First-principles data

TaMo11Ir4 (P1), middle pair / optPBE-vdW (remark: doubtful: it includes the strain energy of another functional's geometry) / defect pairing energy (negative when pairing is favourable) -0.001 eV
ordered Cd$_{4.5}$Zn$_{6.5}$AlO$_{12}$ (P31m, No. 157), middle pair / DFT-PBEsol (remark: doubtful: the reference from which the result counts may be unsound) / defect pairing energy (negative when pairing is favourable) 0.987 eV
La3Co3Ni3As5P (P1), middle pair / DFT (LDA) (remark: doubtful: it includes the strain energy of another functional's geometry) / defect pairing energy (negative when pairing is favourable) 0.179 eV
Pd11SiIn4 (Cm), close pair / MACE-MPA-0 (machine-learned potential) / defect pairing energy (negative when pairing is favourable) -0.784 eV
Ag4In2B2PSe7 (P1), middle pair / DFT-HSE06 (remark: doubtful: it includes the strain energy of another functional's geometry) / defect pairing energy (negative when pairing is favourable) -0.465 eV
Ga$_6$Al$_3$As$_5$TeSb$_3$ (P3, No. 143), well-separated dopants / DFT-HSE06 (remark: doubtful: it includes the strain energy of another functional's geometry) / defect pairing energy (negative when pairing is favourable) 0.054 eV
Ta7MoSi4 (Immm), close pair / PET-MAD-S 1.6 (machine-learned potential) / defect pairing energy (negative when pairing is favourable) 0.099 eV
ZrMo$_3$S$_7$Cl (P1, No. 1), well-separated dopants / HSE06+D3(BJ) (remark: doubtful: it includes the strain energy of another functional's geometry) / defect pairing energy (negative when pairing is favourable) 1.835 eV
Mg2Ac4Ni2O11N (Pm), far pair / DFT-HSE06 (remark: doubtful: it includes the strain energy of another functional's geometry) / defect pairing energy (negative when pairing is favourable) -1.019 eV
Sn$_4$Si$_2$Ge$_5$N (Cm, No. 8), pair in the close arrangement / DFT-PBEsol (remark: doubtful: the cells may differ in a second way, such as a distortion that only some of them made, so their differences needn't come from the stated change) / defect pairing energy (negative when pairing is favourable) -1.477 eV
Pb$_8$Sn$_4$S$_9$BrSe$_2$ (Cm, No. 8), pair in the close arrangement / MACE-MPA-0 (machine-learned potential) (remark: doubtful: it includes the strain energy of another functional's geometry) / defect pairing energy (negative when pairing is favourable) 0.004 eV
Mg5PbNb2Ir8 (P4/mmm), far pair / DFT-HSE06 (remark: doubtful: it includes the strain energy of another functional's geometry) / defect pairing energy (negative when pairing is favourable) 0.845 eV
Ga4Al4ON7 (Cm), far pair / PET-OMat-S (machine-learned potential) / defect pairing energy (negative when pairing is favourable) 2.000 eV
Fe$_8$Al$_5$ZnGe$_2$ (I4mm, No. 107), well-separated dopants / DFT-r2SCAN (remark: doubtful: the cells may be in different spin or electronic states, so their differences needn't come from the stated change) / defect pairing energy (negative when pairing is favourable) -0.441 eV
ordered Hf$_{0.25}$Ti$_{1.75}$ZnN (P-3m1, No. 164), middle pair / r2SCAN+SOC (remark: doubtful: it includes the strain energy of another functional's geometry) / defect pairing energy (negative when pairing is favourable) -0.029 eV
ordered Ag$_2$Cu$_2$TiSe$_{0.5}$S$_{3.5}$ (Cm, No. 8), middle pair / DFT (LDA) (remark: doubtful: it includes the strain energy of another functional's geometry) / defect pairing energy (negative when pairing is favourable) -0.026 eV